Calculated properties

At the PET-MAD-S 1.6 (machine-learned potential) level, InGa2P2As in I-4m2 (at 1.5 GPa) shows a cell volume per atom of 22 A^3/atom.